Relaxed structures from a DFT study of interstitial H at the Σ3 (112)[1-10] symmetric tilt grain boundary in diamond-cubic Si

They can include metastable forms and reference structures, such as a clean host or a free molecule. Learned potentials proposed many of the starting structures, and made any amorphous part.

A periodic cell (HSi224, charge -1), relaxed in r2SCAN:
225
Lattice="11.549 9.4297 0 -3.8497 9.4297 0 0 0 31.8957" pbc="T T T"
Si -2.779 10.243 0.085
Si 0.86 10.242 0.084
Si 4.923 10.246 0.089
Si 8.561 10.242 0.085
Si 2.889 11.463 0.447
Si 10.589 11.462 0.447
Si -0.96 11.696 0.491
Si 6.745 11.699 0.495
Si 0.898 6.317 1.68
Si 4.883 6.316 1.679
Si -2.184 8.613 1.724
Si 0.27 8.613 1.733
Si 5.515 8.612 1.725
Si 7.969 8.615 1.734
Si 4.747 15.746 1.682
Si 8.733 15.747 1.681
Si -0.962 2.992 2.676
Si 2.891 3.173 2.684
Si 2.891 5.57 2.735
Si 2.881 12.42 2.675
Si 6.744 12.608 2.69
Si 6.741 15.008 2.742
Si -0.96 5.372 2.781
Si 2.89 14.801 2.78
Si 0.994 2.334 3.817
Si 0.929 11.769 3.831
Si 4.843 11.766 3.808
Si 8.637 11.765 3.83
Si -2.805 9.408 3.869
Si 0.883 9.412 3.886
Si 4.891 9.409 3.868
Si 8.58 9.409 3.891
Si 2.896 8.625 4.903
Si 6.747 18.065 4.91
Si -0.958 6.222 4.997
Si 6.733 6.227 4.994
Si 2.903 6.273 4.975
Si 6.738 15.707 4.987
Si -0.97 8.592 5.085
Si 6.725 8.597 5.089
Si 0.982 3.118 6.03
Si 4.832 12.542 6.019
Si 8.661 12.545 6.05
Si 0.984 5.471 6.093
Si 4.811 5.471 6.111
Si 0.971 12.55 6.052
Si 4.818 14.9 6.1
Si 8.657 14.899 6.106
Si -0.943 2.349 7.13
Si 2.914 11.73 7.076
Si -0.956 11.753 7.146
Si 6.733 11.758 7.148
Si 2.925 9.392 7.166
Si 10.612 9.42 7.174
Si -0.978 9.394 7.287
Si 6.709 9.399 7.292
Si 4.828 6.232 8.344
Si 0.983 6.256 8.319
Si 0.994 8.606 8.295
Si 8.688 8.624 8.291
Si 4.84 15.711 8.32
Si 8.66 15.674 8.337
Si -2.907 8.595 8.395
Si 4.787 8.587 8.404
H 1.268 13.311 8.4
Si 2.633 12.677 9.183
Si -0.967 3.125 9.343
Si 2.873 3.114 9.351
Si -0.946 5.492 9.442
Si 6.667 12.541 9.359
Si 2.894 5.479 9.457
Si 6.777 5.565 9.473
Si 6.734 14.907 9.454
Si 4.668 11.753 10.334
Si 0.947 2.274 10.403
Si 0.923 11.69 10.399
Si 8.633 11.749 10.353
Si 0.979 9.366 10.52
Si 8.666 9.407 10.505
Si 4.794 9.425 10.649
Si -2.904 9.372 10.659
Si -0.937 6.287 11.69
Si 2.861 6.295 11.694
Si 6.779 6.329 11.711
Si 6.697 15.726 11.692
Si -0.896 8.647 11.756
Si 2.834 8.655 11.778
Si 6.79 8.687 11.757
Si 10.508 8.66 11.775
Si 4.799 12.43 12.542
Si 0.964 12.611 12.502
Si 8.65 12.622 12.488
Si 0.957 3.003 12.591
Si 0.963 5.364 12.729
Si 4.819 5.506 12.703
Si 4.808 14.789 12.733
Si 8.654 14.94 12.708
Si 2.956 2.434 13.722
Si 2.822 11.862 13.715
Si 6.79 11.873 13.704
Si 10.503 11.866 13.713
Si -0.274 9.574 13.911
Si 2.193 9.576 13.916
Si 7.418 9.592 13.912
Si 9.884 9.58 13.92
Si 0.956 5.282 15.067
Si 4.81 5.431 15.055
Si 4.811 14.712 15.069
Si 8.656 14.866 15.058
Si -1.015 4.037 15.468
Si 2.927 4.035 15.474
Si 2.842 13.463 15.468
Si 6.778 13.464 15.468
Si -0.862 8.618 16.025
Si 2.775 8.613 16.024
Si 6.836 8.62 16.022
Si 10.473 8.616 16.026
Si 0.954 7.161 16.438
Si 8.653 7.162 16.435
Si -2.892 7.398 16.385
Si 4.809 7.394 16.383
Si -1.035 3.113 17.62
Si 2.952 3.114 17.627
Si 2.817 12.542 17.619
Si 6.803 12.543 17.623
Si -0.27 10.245 17.674
Si 2.185 10.245 17.664
Si 7.427 10.245 17.674
Si 9.882 10.247 17.664
Si 0.957 6.252 18.634
Si 4.812 6.439 18.611
Si 4.806 15.683 18.633
Si 8.661 15.869 18.613
Si 0.957 3.853 18.681
Si 4.813 4.058 18.721
Si 4.808 13.283 18.68
Si 8.66 13.488 18.721
Si -0.939 7.097 19.769
Si 2.859 7.095 19.755
Si 6.761 7.097 19.769
Si -0.88 9.453 19.831
Si 2.806 9.451 19.807
Si 6.818 9.453 19.83
Si 10.505 9.452 19.807
Si 6.707 16.526 19.755
Si 0.952 0.795 20.85
Si 0.956 3.152 20.924
Si 4.802 10.225 20.851
Si 0.965 12.638 20.937
Si 4.807 12.583 20.922
Si 8.664 12.638 20.936
Si 0.976 10.267 21.027
Si 8.674 10.268 21.027
Si -0.955 3.962 22.05
Si 2.876 3.958 22.035
Si -0.96 6.317 21.986
Si 2.881 6.311 21.966
Si 6.739 6.317 21.986
Si 2.896 13.391 22.049
Si 6.726 13.388 22.035
Si 6.731 15.741 21.966
Si 0.971 7.106 23.083
Si 4.8 7.089 23.075
Si 8.67 7.106 23.083
Si -2.91 9.45 23.116
Si 4.79 9.451 23.116
Si 8.65 16.519 23.075
Si 0.981 9.466 23.229
Si 8.68 9.466 23.229
Si -0.987 10.25 24.241
Si 6.712 10.251 24.242
Si -0.958 3.184 24.278
Si 2.879 3.171 24.257
Si 2.908 10.263 24.341
Si 10.607 10.263 24.341
Si 2.892 12.614 24.278
Si 6.728 12.601 24.257
Si 0.976 6.307 25.287
Si 4.795 6.302 25.283
Si 4.825 15.737 25.287
Si 8.644 15.732 25.283
Si 0.97 3.941 25.403
Si 4.8 3.934 25.392
Si 4.82 13.371 25.403
Si 8.65 13.364 25.392
Si -0.967 7.117 26.311
Si 6.732 7.118 26.311
Si 2.888 7.159 26.36
Si -0.981 9.46 26.45
Si 6.718 9.46 26.45
Si 6.737 16.588 26.36
Si 2.896 9.491 26.606
Si 10.595 9.491 26.605
Si 0.994 3.132 27.643
Si 0.93 12.561 27.636
Si 4.843 12.562 27.643
Si 8.629 12.56 27.636
Si -2.818 10.197 27.729
Si 0.884 10.195 27.704
Si 4.882 10.197 27.73
Si 8.584 10.195 27.704
Si -0.964 6.231 28.438
Si 6.735 6.233 28.439
Si 2.888 6.423 28.544
Si 6.738 15.852 28.544
Si -0.964 3.913 28.661
Si 2.888 4.064 28.681
Si 2.885 13.344 28.661
Si 6.738 13.493 28.682
Si -2.809 6.994 29.667
Si 0.884 6.993 29.665
Si 4.89 6.995 29.668
Si 4.734 16.423 29.665
Si -2.194 9.283 29.875
Si 0.273 9.284 29.867
Si 5.507 9.284 29.878
Si 7.973 9.284 29.867
Si -0.961 3.992 31.012
Si 2.889 4.145 31.018
Si 2.889 13.422 31.011
Si 6.739 13.576 31.019
Si 0.918 5.394 31.422
Si 4.86 5.394 31.422
Si 4.768 14.825 31.423
Si 8.71 14.824 31.424

A periodic cell (HSi224, charge -1), relaxed in r2SCAN:
225
Lattice="11.549 9.4297 0 -3.8497 9.4297 0 0 0 31.8957" pbc="T T T"
Si -2.776 10.244 0.087
Si 0.862 10.241 0.085
Si 4.924 10.244 0.087
Si 8.559 10.241 0.083
Si 2.892 11.462 0.443
Si 10.588 11.459 0.439
Si -0.956 11.698 0.499
Si 6.743 11.698 0.499
Si 0.898 6.314 1.683
Si 4.882 6.317 1.68
Si -2.183 8.61 1.724
Si 0.271 8.612 1.734
Si 5.515 8.613 1.726
Si 7.97 8.614 1.734
Si 4.749 15.746 1.685
Si 8.735 15.745 1.678
Si -0.962 2.986 2.663
Si 2.89 3.176 2.696
Si 2.893 5.575 2.742
Si 2.89 12.421 2.668
Si 6.744 12.606 2.697
Si 6.744 15.005 2.741
Si -0.961 5.364 2.778
Si 2.889 14.803 2.782
Si 0.984 2.337 3.816
Si 0.943 11.765 3.822
Si 4.841 11.765 3.817
Si 8.642 11.763 3.829
Si -2.805 9.411 3.865
Si 0.882 9.408 3.891
Si 4.891 9.41 3.87
Si 8.584 9.406 3.891
Si 2.897 8.637 4.914
Si 6.752 18.062 4.91
Si -0.952 6.217 4.991
Si 6.733 6.222 5
Si 2.891 6.28 4.984
Si 6.75 15.706 4.984
Si -0.976 8.583 5.082
Si 6.726 8.594 5.086
Si 0.979 3.12 6.028
Si 0.976 12.537 6.038
Si 8.673 12.542 6.048
Si 4.822 12.551 6.03
Si 0.981 5.47 6.103
Si 4.802 5.467 6.114
Si 4.827 14.902 6.093
Si 8.665 14.897 6.108
Si -0.938 2.337 7.135
Si -0.952 11.717 7.086
Si 2.906 11.775 7.141
Si 6.737 11.763 7.137
Si 2.901 9.416 7.18
Si 10.61 9.409 7.176
Si -0.968 9.381 7.28
Si 6.723 9.406 7.285
Si 0.988 6.253 8.325
Si 4.829 6.269 8.341
Si 0.984 8.604 8.307
Si 8.687 8.608 8.296
Si 4.823 15.687 8.317
Si 8.668 15.677 8.34
Si -2.903 8.596 8.398
Si 4.796 8.612 8.389
H 1.217 3.839 8.46
Si 2.609 3.237 9.195
Si -0.928 3.126 9.339
Si 6.709 12.55 9.346
Si -0.939 5.49 9.448
Si 2.854 12.546 9.356
Si 2.904 14.915 9.444
Si 2.91 5.556 9.48
Si 6.734 14.914 9.451
Si 8.662 11.748 10.348
Si 0.828 11.796 10.277
Si 0.926 2.219 10.449
Si 4.785 11.709 10.402
Si 8.672 9.405 10.504
Si 0.968 9.456 10.496
Si -2.9 9.335 10.681
Si 4.792 9.377 10.658
Si -0.928 6.297 11.687
Si 2.86 6.328 11.714
Si 6.761 6.296 11.686
Si 6.804 8.661 11.749
Si 6.696 15.715 11.696
Si 10.504 8.644 11.78
Si -0.873 8.657 11.75
Si 2.795 8.685 11.776
Si 0.942 12.622 12.436
Si 8.655 12.621 12.484
Si 0.957 2.991 12.611
Si 4.796 12.431 12.592
Si 0.964 5.357 12.723
Si 4.807 5.508 12.711
Si 4.801 14.789 12.729
Si 8.662 14.942 12.706
Si 2.97 2.439 13.712
Si 2.78 11.878 13.699
Si 6.804 11.865 13.711
Si 10.497 11.864 13.724
Si -0.276 9.579 13.911
Si 2.184 9.592 13.92
Si 7.419 9.575 13.91
Si 9.883 9.574 13.921
Si 0.958 5.281 15.062
Si 4.81 5.438 15.059
Si 4.805 14.712 15.067
Si 8.654 14.866 15.057
Si -1.017 4.039 15.472
Si 2.932 4.036 15.468
Si 2.833 13.466 15.464
Si 6.776 13.465 15.469
Si -0.862 8.618 16.023
Si 2.773 8.618 16.022
Si 6.835 8.618 16.025
Si 10.472 8.614 16.028
Si 0.955 7.16 16.433
Si 8.652 7.161 16.438
Si -2.892 7.399 16.385
Si 4.806 7.4 16.385
Si -1.035 3.115 17.622
Si 2.952 3.114 17.622
Si 2.815 12.542 17.616
Si 6.8 12.544 17.623
Si -0.273 10.245 17.673
Si 2.183 10.246 17.663
Si 7.428 10.246 17.673
Si 9.882 10.248 17.665
Si 0.956 6.254 18.631
Si 4.811 6.44 18.611
Si 4.805 15.682 18.634
Si 8.661 15.87 18.612
Si 0.958 3.854 18.68
Si 4.811 4.058 18.719
Si 4.805 13.282 18.679
Si 8.659 13.489 18.722
Si -0.939 7.097 19.768
Si 2.857 7.096 19.755
Si 6.76 7.097 19.769
Si -0.881 9.454 19.83
Si 2.806 9.452 19.806
Si 6.818 9.453 19.83
Si 10.505 9.452 19.808
Si 6.707 16.526 19.755
Si 0.952 0.795 20.85
Si 0.957 3.153 20.922
Si 4.801 10.225 20.85
Si 0.965 12.639 20.935
Si 4.806 12.582 20.922
Si 8.663 12.639 20.936
Si 0.975 10.268 21.027
Si 8.674 10.268 21.027
Si -0.955 3.962 22.049
Si 2.876 3.959 22.034
Si -0.96 6.317 21.985
Si 2.881 6.311 21.966
Si 6.739 6.317 21.986
Si 2.895 13.391 22.049
Si 6.725 13.388 22.035
Si 6.731 15.741 21.966
Si 0.971 7.106 23.082
Si 4.8 7.089 23.075
Si 8.67 7.106 23.083
Si -2.91 9.451 23.116
Si 4.79 9.451 23.116
Si 8.65 16.519 23.075
Si 0.981 9.467 23.228
Si 8.68 9.467 23.229
Si -0.987 10.251 24.241
Si 6.712 10.251 24.241
Si -0.958 3.184 24.278
Si 2.879 3.172 24.256
Si 2.908 10.263 24.341
Si 10.607 10.263 24.341
Si 2.891 12.613 24.278
Si 6.728 12.601 24.257
Si 0.976 6.307 25.286
Si 4.795 6.302 25.283
Si 4.825 15.737 25.287
Si 8.645 15.732 25.283
Si 0.971 3.941 25.402
Si 4.8 3.934 25.392
Si 4.82 13.371 25.402
Si 8.65 13.364 25.392
Si -0.966 7.118 26.31
Si 6.733 7.118 26.311
Si 2.888 7.158 26.36
Si -0.98 9.461 26.449
Si 6.719 9.46 26.45
Si 6.737 16.588 26.361
Si 2.896 9.49 26.605
Si 10.595 9.491 26.605
Si 0.994 3.132 27.642
Si 0.929 12.56 27.636
Si 4.843 12.562 27.642
Si 8.629 12.561 27.636
Si -2.817 10.197 27.73
Si 0.885 10.195 27.704
Si 4.882 10.197 27.729
Si 8.584 10.195 27.704
Si -0.963 6.233 28.438
Si 6.736 6.232 28.439
Si 2.888 6.422 28.545
Si 6.738 15.852 28.545
Si -0.964 3.914 28.659
Si 2.888 4.062 28.683
Si 2.886 13.343 28.66
Si 6.737 13.492 28.683
Si -2.808 6.994 29.668
Si 0.885 6.993 29.666
Si 4.89 6.994 29.668
Si 4.735 16.423 29.666
Si -2.191 9.284 29.877
Si 0.274 9.284 29.868
Si 5.507 9.283 29.876
Si 7.971 9.283 29.867
Si -0.961 3.991 31.009
Si 2.89 4.144 31.02
Si 2.889 13.422 31.011
Si 6.739 13.574 31.021
Si 0.918 5.394 31.424
Si 4.86 5.394 31.423
Si 4.768 14.825 31.425
Si 8.71 14.823 31.422

A periodic cell (HSi224, charge -1), relaxed in r2SCAN:
225
Lattice="11.549 9.4297 0 -3.8497 9.4297 0 0 0 31.8957" pbc="T T T"
Si 0.865 10.249 0.082
Si -2.771 10.251 0.087
Si 4.924 10.252 0.083
Si 8.563 10.251 0.078
Si 2.893 11.47 0.444
Si 10.594 11.468 0.445
Si -0.952 11.706 0.499
Si 6.744 11.706 0.494
Si 0.902 6.324 1.681
Si 4.883 6.325 1.679
Si -2.177 8.622 1.726
Si 0.277 8.622 1.73
Si 5.511 8.622 1.722
Si 7.965 8.622 1.72
Si 4.748 15.756 1.676
Si 8.736 15.756 1.679
Si -0.957 3.001 2.672
Si 2.896 3.187 2.696
Si 2.894 5.586 2.743
Si 2.89 12.43 2.671
Si 6.741 12.618 2.69
Si 6.741 15.017 2.735
Si -0.957 5.382 2.78
Si 2.891 14.811 2.777
Si 0.996 2.345 3.82
Si 0.943 11.772 3.829
Si 4.841 11.773 3.817
Si 8.638 11.775 3.818
Si -2.799 9.418 3.871
Si 0.888 9.415 3.885
Si 4.89 9.417 3.869
Si 8.581 9.418 3.869
Si 2.895 8.645 4.922
Si 10.591 8.648 4.89
Si -0.96 6.234 4.996
Si 6.737 6.232 4.992
Si 2.892 6.288 4.986
Si 6.739 15.72 4.976
Si -0.962 8.604 5.09
Si 6.732 8.603 5.073
Si 0.972 3.132 6.033
Si 0.963 12.552 6.046
Si 4.815 12.557 6.029
Si 8.657 12.56 6.032
Si 0.974 5.485 6.104
Si 4.807 5.478 6.106
Si 4.823 14.911 6.095
Si 8.652 14.914 6.1
Si -0.96 2.36 7.126
Si 10.592 9.427 7.146
Si -0.963 11.762 7.147
Si 2.896 11.777 7.143
Si 6.733 11.767 7.134
Si 2.892 9.415 7.196
Si -0.969 9.402 7.293
Si 6.725 9.405 7.27
Si 0.966 6.271 8.33
Si 4.809 6.255 8.336
Si 8.685 8.62 8.295
Si 4.818 15.699 8.318
Si 8.652 15.702 8.324
Si -2.929 8.623 8.351
Si 0.979 8.622 8.364
Si 4.802 8.606 8.374
Si -0.961 3.154 9.331
Si 6.731 12.57 9.337
Si 2.881 3.124 9.354
Si 2.897 12.559 9.354
Si -0.968 5.523 9.457
Si 2.882 5.489 9.46
Si 2.897 14.928 9.453
Si 6.732 14.936 9.458
Si 0.945 2.297 10.397
Si 0.969 11.73 10.398
Si 4.823 11.714 10.405
Si 8.663 11.75 10.372
Si 8.682 9.402 10.509
Si -2.914 9.39 10.593
Si 0.962 9.394 10.602
Si 4.838 9.377 10.625
Si 2.875 6.289 11.701
Si 6.755 6.286 11.702
Si -0.969 6.368 11.69
Si 6.715 15.758 11.698
Si 2.897 8.65 11.757
Si -0.991 8.724 11.813
Si 6.817 8.658 11.758
Si 10.54 8.689 11.77
Si 8.673 12.637 12.503
Si 0.954 3.099 12.558
Si 0.954 12.529 12.56
Si 4.853 12.478 12.58
Si 0.929 5.44 12.711
Si 4.81 5.443 12.723
Si 4.826 14.826 12.732
Si 8.658 14.958 12.728
Si 2.871 2.381 13.72
Si 2.894 11.875 13.718
Si 6.827 11.861 13.715
Si 10.539 11.877 13.701
Si -1.706 9.572 13.941
Si 2.548 9.559 13.939
Si 7.455 9.573 13.913
Si 9.954 9.585 13.921
H 1.053 9.522 13.958
Si 0.954 5.307 15.053
Si 4.802 5.398 15.07
Si 4.823 14.72 15.075
Si 8.66 14.873 15.083
Si -1.008 4.044 15.462
Si 2.894 4.017 15.451
Si 2.86 13.462 15.476
Si 6.789 13.459 15.472
Si -0.91 8.632 15.978
Si 6.857 8.599 16.022
Si 10.521 8.608 16.024
Si 2.865 8.581 16.067
Si 0.955 7.209 16.379
Si 8.688 7.17 16.441
Si 4.855 7.348 16.424
Si -2.871 7.373 16.458
Si -1.025 3.108 17.613
Si 2.951 3.104 17.612
Si -0.28 10.229 17.644
Si 2.828 12.527 17.622
Si 6.808 12.527 17.624
Si 2.189 10.234 17.657
Si 7.441 10.23 17.669
Si 9.899 10.237 17.655
Si 0.959 6.269 18.589
Si 4.831 6.408 18.639
Si 4.818 15.674 18.634
Si 8.655 15.829 18.648
Si 0.964 3.862 18.667
Si 4.815 4.034 18.719
Si 4.816 13.273 18.681
Si 8.667 13.459 18.732
Si 2.859 7.087 19.742
Si -0.93 7.087 19.76
Si 6.776 7.083 19.779
Si -0.876 9.446 19.812
Si 2.811 9.443 19.803
Si 6.827 9.441 19.828
Si 10.515 9.441 19.803
Si 6.709 16.513 19.772
Si 0.962 0.792 20.84
Si 4.808 10.215 20.845
Si 0.962 3.152 20.911
Si 0.97 12.62 20.934
Si 4.815 12.573 20.924
Si 8.671 12.617 20.943
Si 8.684 10.249 21.029
Si 0.977 10.251 21.022
Si -0.946 3.955 22.046
Si 2.882 3.951 22.028
Si -0.947 6.311 21.979
Si 2.885 6.304 21.957
Si 6.751 6.306 21.993
Si 2.9 13.38 22.046
Si 6.734 13.379 22.037
Si 6.734 15.732 21.978
Si -2.888 7.085 23.07
Si 0.979 7.097 23.083
Si 4.805 7.082 23.069
Si 8.676 7.094 23.096
Si -2.901 9.448 23.108
Si 4.797 9.444 23.112
Si 0.987 9.457 23.226
Si 8.688 9.455 23.231
Si -0.98 10.246 24.237
Si 6.719 10.244 24.239
Si -0.95 3.179 24.275
Si 2.886 3.167 24.252
Si 2.915 10.256 24.337
Si 10.616 10.258 24.337
Si 2.898 12.607 24.277
Si 6.736 12.595 24.258
Si 0.984 6.303 25.287
Si 4.801 6.299 25.279
Si 4.832 15.731 25.296
Si 8.654 15.731 25.279
Si 0.978 3.937 25.401
Si 4.807 3.931 25.389
Si 4.827 13.365 25.403
Si 8.659 13.362 25.39
Si -0.958 7.116 26.31
Si 6.737 7.116 26.311
Si 2.895 7.156 26.359
Si -0.974 9.46 26.447
Si 6.725 9.459 26.448
Si 6.747 16.586 26.359
Si 2.903 9.489 26.602
Si 10.603 9.49 26.603
Si 1.001 3.132 27.643
Si 0.936 12.562 27.634
Si 4.85 12.561 27.644
Si 8.637 12.562 27.634
Si -2.81 10.198 27.728
Si 0.892 10.197 27.701
Si 4.888 10.197 27.727
Si 8.591 10.197 27.699
Si -0.956 6.236 28.439
Si 6.741 6.235 28.439
Si 2.895 6.425 28.544
Si 6.746 15.855 28.544
Si -0.957 3.916 28.66
Si 2.895 4.064 28.682
Si 2.891 13.345 28.66
Si 6.745 13.495 28.681
Si -2.801 6.999 29.669
Si 0.892 6.998 29.665
Si 4.896 6.999 29.669
Si 4.742 16.429 29.662
Si -2.185 9.288 29.876
Si 0.28 9.289 29.865
Si 5.513 9.287 29.874
Si 7.978 9.29 29.862
Si -0.955 3.998 31.011
Si 2.895 4.151 31.02
Si 2.893 13.428 31.01
Si 6.745 13.582 31.018
Si 0.924 5.4 31.423
Si 4.864 5.4 31.424
Si 4.772 14.83 31.42
Si 8.716 14.829 31.424

A periodic cell (HSi224, charge -1), relaxed in r2SCAN:
225
Lattice="11.549 9.4297 0 -3.8497 9.4297 0 0 0 31.8957" pbc="T T T"
Si -2.775 10.248 0.081
Si 0.861 10.245 0.082
Si 4.92 10.249 0.085
Si 8.557 10.246 0.086
Si 2.889 11.466 0.443
Si 10.589 11.466 0.44
Si -0.956 11.702 0.493
Si 6.741 11.703 0.496
Si 0.898 6.317 1.679
Si 4.883 6.318 1.675
Si -2.184 8.614 1.719
Si 0.271 8.616 1.729
Si 5.515 8.614 1.721
Si 7.97 8.616 1.732
Si 4.747 15.748 1.681
Si 8.733 15.748 1.674
Si -0.961 2.991 2.669
Si 2.893 3.177 2.691
Si 2.893 5.577 2.737
Si 2.888 12.421 2.671
Si 6.742 12.608 2.693
Si 6.742 15.007 2.737
Si -0.961 5.372 2.776
Si 2.888 14.802 2.778
Si 0.992 2.332 3.812
Si 0.939 11.761 3.826
Si 4.841 11.761 3.814
Si 8.639 11.762 3.826
Si -2.806 9.406 3.863
Si 0.882 9.404 3.887
Si 4.894 9.405 3.865
Si 8.582 9.405 3.889
Si 2.899 8.631 4.908
Si 6.749 18.062 4.909
Si -0.963 6.218 4.992
Si 6.736 6.218 4.994
Si 2.894 6.273 4.981
Si 6.744 15.704 4.981
Si -0.974 8.589 5.083
Si 6.725 8.589 5.085
Si 0.97 3.113 6.024
Si 0.961 12.537 6.044
Si 4.82 12.542 6.026
Si 8.662 12.539 6.044
Si 0.975 5.466 6.093
Si 4.806 5.463 6.107
Si 4.825 14.895 6.091
Si 8.657 14.895 6.106
Si -0.948 2.335 7.134
Si -0.969 11.747 7.141
Si 6.732 11.747 7.14
Si 2.9 11.762 7.132
Si 2.912 9.401 7.175
Si 10.612 9.403 7.175
Si -0.979 9.386 7.285
Si 6.722 9.386 7.288
Si 0.973 6.249 8.316
Si 4.81 6.237 8.337
Si 0.989 8.6 8.297
Si 8.691 8.598 8.299
Si 4.824 15.677 8.313
Si 8.662 15.671 8.336
Si -2.905 8.592 8.402
Si 4.795 8.588 8.399
Si -0.941 3.12 9.342
Si 2.877 3.114 9.346
Si 2.905 12.545 9.341
Si 6.731 12.542 9.344
Si 2.902 14.913 9.449
Si -0.948 5.489 9.454
Si 2.882 5.479 9.462
Si 6.734 14.909 9.457
Si 0.966 2.269 10.424
Si 0.968 11.728 10.37
Si 4.816 11.689 10.411
Si 8.672 11.725 10.367
Si 0.98 9.386 10.506
Si 8.688 9.383 10.508
Si -2.889 9.365 10.667
Si 4.809 9.357 10.665
Si -0.926 6.292 11.697
Si 2.86 6.285 11.704
Si 6.776 6.28 11.694
Si 6.715 15.715 11.696
Si 2.82 8.65 11.782
Si 6.822 8.645 11.762
Si -0.881 8.659 11.771
Si 10.526 8.651 11.79
Si 0.964 12.607 12.501
Si 8.673 12.604 12.497
Si 0.972 3.008 12.609
Si 4.819 12.419 12.595
Si 4.819 5.495 12.718
Si 4.823 14.781 12.733
Si 8.668 14.921 12.713
Si 0.964 5.37 12.755
Si 2.966 2.427 13.737
Si 2.818 11.84 13.716
Si 6.819 11.834 13.712
Si 10.524 11.854 13.73
Si -0.283 9.56 13.946
Si 2.194 9.555 13.928
Si 7.443 9.552 13.924
Si 9.909 9.564 13.942
Si 0.964 5.327 15.097
Si 4.821 5.387 15.067
Si 4.827 14.705 15.069
Si 8.653 14.813 15.058
Si -0.99 4.033 15.48
Si 2.909 4.029 15.498
Si 2.867 13.446 15.462
Si 6.78 13.425 15.47
Si 2.864 8.572 16.004
Si 6.863 8.598 16.041
Si 10.518 8.607 16.047
Si -0.901 8.644 16.068
Si -2.872 7.347 16.346
Si 8.688 7.159 16.439
Si 4.857 7.343 16.369
Si 0.966 7.227 16.477
Si -0.997 3.121 17.638
Si 2.882 3.072 17.64
Si 2.536 10.243 17.645
Si -1.705 10.259 17.62
H 1.041 10.28 17.582
Si 6.822 12.531 17.634
Si 2.91 12.568 17.627
Si 7.463 10.236 17.684
Si 9.947 10.254 17.675
Si 4.817 6.377 18.596
Si 4.831 15.71 18.649
Si 8.661 15.87 18.599
Si 0.957 3.943 18.701
Si 4.815 3.979 18.681
Si 0.934 6.325 18.67
Si 4.859 13.326 18.697
Si 8.677 13.49 18.713
Si 2.883 7.094 19.752
Si 6.754 7.087 19.759
Si -0.978 7.164 19.769
Si 2.872 9.445 19.826
Si 6.821 9.447 19.833
Si -1.017 9.516 19.757
Si 10.529 9.475 19.829
Si 6.728 16.554 19.76
Si 0.926 0.821 20.932
Si 0.942 3.18 20.93
Si 4.83 10.232 20.881
Si 0.939 10.263 20.905
Si 0.969 12.628 20.913
Si 4.82 12.592 20.931
Si 8.664 12.641 20.932
Si 8.674 10.267 21.025
Si 2.881 3.961 22.022
Si -0.976 6.348 21.976
Si 2.888 6.313 21.963
Si 6.739 6.318 21.98
Si 2.892 13.392 22.036
Si 6.735 13.404 22.038
Si 6.737 15.757 21.968
Si -0.966 3.99 22.05
Si -2.904 7.117 23.087
Si 0.967 7.119 23.062
Si 4.804 7.097 23.073
Si 8.669 7.114 23.078
Si 0.962 9.481 23.143
Si 4.797 9.459 23.134
Si -2.936 9.477 23.172
Si 8.676 9.475 23.232
Si 2.883 3.18 24.247
Si -0.978 10.26 24.232
Si -0.967 3.203 24.279
Si 2.883 10.267 24.305
Si 6.715 10.261 24.253
Si 2.889 12.618 24.267
Si 6.732 12.613 24.259
Si 10.585 10.282 24.371
Si 0.975 6.321 25.27
Si 4.797 6.31 25.281
Si 4.823 15.745 25.283
Si 8.641 15.746 25.288
Si 4.801 3.942 25.385
Si 0.972 3.954 25.39
Si 4.817 13.378 25.395
Si 8.647 13.38 25.399
Si -0.964 7.128 26.306
Si 6.733 7.127 26.31
Si 2.885 7.166 26.351
Si -0.969 9.471 26.442
Si 6.732 16.601 26.362
Si 6.723 9.469 26.458
Si 2.887 9.5 26.582
Si 10.584 9.503 26.624
Si 0.995 3.143 27.632
Si 0.93 12.568 27.63
Si 4.841 12.569 27.637
Si 8.626 12.571 27.64
Si -2.813 10.208 27.72
Si 0.889 10.204 27.702
Si 4.873 10.205 27.718
Si 8.58 10.207 27.721
Si -0.962 6.242 28.435
Si 6.735 6.241 28.438
Si 2.887 6.431 28.537
Si 6.734 15.862 28.545
Si -0.962 3.922 28.656
Si 2.888 4.071 28.675
Si 2.885 13.351 28.657
Si 6.734 13.501 28.681
Si -2.809 7.003 29.664
Si 0.887 7 29.664
Si 4.886 7.001 29.665
Si 4.732 16.432 29.669
Si -2.188 9.292 29.867
Si 0.277 9.29 29.863
Si 5.497 9.291 29.87
Si 7.962 9.29 29.872
Si -0.96 3.997 31.006
Si 2.889 4.149 31.014
Si 2.888 13.427 31.008
Si 6.737 13.581 31.018
Si 0.919 5.398 31.419
Si 4.859 5.398 31.418
Si 4.766 14.829 31.422
Si 8.71 14.828 31.417
